Q: What does DFT (LDA) give for a neutral gold-on-calcium antisite defect (Au(Ca)) in trigonal AlAuCa (P31m, No. 157) (27-atom cell, from the pure elements) (remark: doubtful: it includes the strain energy of another functional's geometry)?
A: The formation energy is 1.67 eV.

Task: estimate the DFT (r2SCAN) result for a chlorine atom occupying a fluorine lattice site (Cl(F)) in trigonal AlMnTlF6 (P312, No. 149) (1 in 18).
Answer: net spin moment of the cell 15 μB and largest spin moment on one atom 4.425 μB

Task: estimate the MACE-MPA-0 (machine-learned potential) result for monoclinic CuAuK4AsP (Cm, No. 8).
Answer: volume 28.3 Å³ per atom

Q: What does DFT (PBEsol) give for orthorhombic AuTlThSeS2 (Cmcm, No. 63)?
A: The formation energy is -1.06 eV per atom.

Task: estimate the hybrid DFT (HSE06) result for orthorhombic PdSr3Ba2 (Immm, No. 71).
Answer: calculated band gap 0.00 eV

Q: What does hybrid DFT (HSE06) give for a (110)-oriented tetragonal Cu2Au3 surface (I4/mmm, No. 139) (6.0 Å film)?
A: The calculated band gap is 0.00 eV.

Q: What does PET-MAD-S 1.6 (machine-learned potential) give for the (11-20) surface of Y2TeS (P63/mmc) (10.0 Å film)?
A: The surface energy is 0.93 J/m².

Task: estimate the DFT (PBEsol) result for the neutral tantalum vacancy (V(Ta)) (site 1 of 2) in hexagonal NiTa3S6 (P6322, No. 182) (40-atom cell).
Answer: density of states within about 0.4 eV of the Fermi level 0.478 states/eV per atom, spin polarisation near the Fermi level -1.50 %, net spin moment of the cell 2.647 μB and largest spin moment on one atom 0.761 μB

Task: estimate the MACE-MPA-0 (machine-learned potential) result for Mn3V3Si2 (Pn-3m).
Answer: elastic Debye temperature 348.6 K

Q: What does DFT (r2SCAN) give for a silver atom occupying a copper lattice site (Ag(Cu)) in cubic InCu4Sc (F-43m, No. 216) (1 in 16)?
A: The lattice constant a is 7.062 Å, the mean distance from the doped site to its 6 nearest neighbours is 2.572 Å and the change in volume per atom is 2.050 %.

Q: What does r²SCAN+rVV10 give for Nb substituting for Mo in V2WMoTe8 (P3m1) (1 in 4)?
A: The lattice constant a is 3.585 Å, the lattice constant c is 27.98 Å, the mean distance from the doped site to its 6 nearest neighbours is 2.768 Å and the change in volume per atom is 0.150 %.

Task: estimate the GW (G0W0 from r²SCAN) result for rhombohedral Ba2KO6I (R-3, No. 148).
Answer: calculated widest gap near the Fermi level 5.617 eV and calculated gap between filled and empty levels 5.617 eV